Calculated properties

Q: What does LC-ωPBE-D3(BJ)/SMD//B3LYP-D4 give for aqueous Ti–N bond scission via acid hydrolysis with H3O⁺ in a TiF3-NHTi(OH)3 cluster representing the oxidized surface of titanium nitride (3 additional explicit water molecules, 1 M etchant, hydrolysis) (remark: this method missed its lab check; includes the metal's uptake of water; the metal may hold too few waters; forms with a further bridge, which can be much lower, were left out)?
A: The Gibbs energy change ΔG for forming the prereaction complex from the separated reactants at 25 °C is -84.9 kJ/mol, the Gibbs energy of the transition state relative to the separated reactants (Ti-N breaking and H transfer, 25 °C) is -38.3 kJ/mol and the ΔG of the product complex vs. separated reactants (25 °C) is -137.8 kJ/mol.

Task: estimate the LC-ωPBE-D3(BJ)/SMD//B3LYP-D4 result for aqueous-phase In–P bond scission in the InP cluster model In(OH)2(H2O)-PH2 by CH3COOH (3 extra explicit H2O, [etchant] = 1 M, incoming ligand coordinates to the metal first) (remark: this method missed its lab check; includes the metal's uptake of water; the metal may hold too few waters).
Answer: Gibbs energy change ΔG for forming the prereaction complex from the separated reactants at 25 °C -20.4 kJ/mol, ΔG_TS1 relative to the sum of the isolated reactants (In–O bond making, T = 25 °C) -7.0 kJ/mol, free energy of intermediate 1 (bond not yet cleaved, new ligand other than water bound to the metal) at 25 °C with respect to the separated reactants -36.7 kJ/mol, Gibbs free energy of TS2 (In–O bond formation) relative to the separated reactants at 25 °C -33.7 kJ/mol, Gibbs free energy of the second intermediate (bond intact, new non-water ligand on the metal) relative to the separated reactants at 25 °C -44.0 kJ/mol and ΔG(TS3, H transfer) vs. separated reactants at 25 °C 42.3 kJ/mol

Q: What does LC-ωPBE-D3(BJ)/SMD//B3LYP-D4 give for the wet-etch step in which aqueous F⁻ breaks the Ta-O bond of the Ta2O5 cluster model TaO(OH)2-OTaO(OH)2 (4 extra explicit H2O, [etchant] = 1 M, incoming ligand coordinates to the metal first) (remark: this method missed its lab check; includes the metal's uptake of water; the metal may hold too few waters; forms with a further bridge, which can be much lower, were left out)?
A: The Gibbs energy change ΔG for forming the prereaction complex from the separated reactants at 25 °C is -90.8 kJ/mol, the ΔG_TS1 relative to the sum of the isolated reactants (Ta–F bond making, T = 25 °C) is -61.9 kJ/mol, the free energy of intermediate 1 (bond not yet cleaved, new ligand other than water bound to the metal) at 25 °C with respect to the separated reactants is -125.2 kJ/mol, the free energy of the second transition state (2 hydrogen transfers) with respect to the isolated reactants at 25 °C is -76.3 kJ/mol, the Gibbs free energy of the second intermediate (bond intact, new non-water ligand on the metal) relative to the separated reactants at 25 °C is -113.7 kJ/mol and the free energy of the third transition state (Ta-O bond breaking) with respect to the isolated reactants at 25 °C is -66.3 kJ/mol.

Task: estimate the DLPNO-CCSD(T)/CBS//B3LYP-D4 plus ωB97M-V/SMD solvation result for the wet-etch step in which aqueous F⁻ breaks the Si-N bond of the SiCN cluster model SiF3-NHCH3 (3 added explicit waters, c(etchant) = 1 mol/L, along the associative path) (remark: this method missed its lab check).
Answer: Gibbs energy change ΔG for forming the prereaction complex from the separated reactants at 25 °C 26.4 kJ/mol, free energy of intermediate 1 (adduct) at 25 °C with respect to the separated reactants -24.4 kJ/mol, G(INT2, adduct) − G(separated reactants) at 25 °C 21.9 kJ/mol, relative Gibbs energy of intermediate 3 (adduct, 25 °C, separated reactants = 0) -75.5 kJ/mol, ΔG(isolated reactants → Si–N cleavage TS4) at 25 °C -33.9 kJ/mol and ΔG of the product complex vs. separated reactants (25 °C) -64.6 kJ/mol